According to a mean-field microkinetic model on optB88-vdW//rev-vdW-DF2 (worse than guessing on published processes), thermal ALD of TiSi2 on Si/Ti-terminated C54-TiSi2(131) (axes a < b < c) from Ti(CH3)2Cp2, then Si2Cl6, then H2 (doses: 10 Pa for 2 s then 100 Pa for 10 s then 100 Pa for 10 s, with 5 s purges) (remark: this model missed its lab check; the model has no sink for the precursor's carbon, so any that stays limits growth; self-limited growth, off the film's composition, with solid TiC favoured) has a net Si GPC at 400 °C of 0.00 atoms/nm² and a net Ti GPC at 400 °C of 1.0 atoms/nm².
At the level of a mean-field microkinetic model on RPBE//rev-vdW-DF2 (worse than guessing on published processes), ZrSi<sub>2</sub> grown by thermal ALD on Si-terminated ZrSi<sub>2</sub>(021) (indexed with c < a < b) from ZrF<sub>4</sub> and Si<sub>2</sub>H<sub>6</sub> in sequence (doses: 10 Pa for 2 s then 100 Pa for 10 s, with 5 s purges) (remark: this model missed its lab check; some by-products' volatility is assumed; no growth of ZrSi2; that may be false, as this functional puts deposition too far uphill) shows a net Si GPC at 400 °C of 0.012 atoms/nm² and a net Zr GPC at 400 °C of 0.013 atoms/nm².
At the level of a mean-field microkinetic model on RPBE//rev-vdW-DF2 (worse than guessing on published processes), thermal ALD of Ti5Si3 on Si/Ti-terminated Ti5Si3(0001) from Ti(N(CH3)2)2Cl2, then Si2Cl6, then H2 (doses: 10 Pa for 2 s then 100 Pa for 10 s then 100 Pa for 10 s, with 5 s purges) (remark: this model missed its lab check; growth from the precursor alone may be false; the model has no sink for the precursor's carbon, so any that stays limits growth; some by-products' volatility is assumed; no growth of Ti5Si3; that may be false, as this functional puts deposition too far uphill) shows a net Si GPC at 200 °C of 0.0067 atoms/nm² and a net Ti GPC at 200 °C of 0.0072 atoms/nm².
According to a mean-field microkinetic model on rev-vdW-DF2 (worse than guessing on published processes), thermal ALD of TaSi2 on Si-terminated TaSi2(10-12) from Ta(CH3O)5, then SiH4, then H2 (doses: 10 Pa for 2 s then 100 Pa for 10 s then 100 Pa for 10 s, with 5 s purges) (remark: this model missed its lab check; growth from the precursor alone may be false; the model has no sink for the precursor's carbon, so any that stays limits growth; saturation is unsure, as dense layers rebuild the surface; no growth of TaSi2, with solid SiC favoured; that may be false, as this functional puts deposition too far uphill) has a net Si GPC at 300 °C of 0.0064 atoms/nm² and a net Ta GPC at 300 °C of 0.00 atoms/nm².